Calculated properties

We ran DFT-r2SCAN on C on Si's site with added H near the interface of nitrided SiO2 on the polar faces of 4H-SiC (3.2 Å into the 4H-SiC from interface 1, the Si face, (0001), of 4H-SiC against nitrided SiO2) (remark: one site in one model; not checked against measurements) and found that its binding energy (positive if bound) relative to interstitial H 4.9 Å into the 4H-SiC (Fermi level at the CBM of 4H-SiC) is 2.31 eV.